Computed values

Ru(10-15): C2H4* → 2 CH2* was studied in optB88-vdW//rev-vdW-DF2 (remark: not checked against measurements), where its ΔE_rxn (species adsorbed separately) equals 0.32 eV.
The reaction Si(nBu)(OH)3 → Si(nBu)(OH)2* + OH* (Si(nBu)(OH)3 = butyltrihydroxysilane) on bare Mo(110) (1.12 nm² cell) was studied in r2SCAN+rVV10 (remark: not checked against measurements), where its reaction energy with the products still adsorbed and the surface annealed, referenced to the separated reactants equals -2.58 eV.